| formula | symmetry | case | functional | surface energy γ [J m-2] |
|---|---|---|---|---|
| Al9InMg5Te20 | No. 82 | (100)-oriented surface | r²SCAN+rVV10 | 0.58 |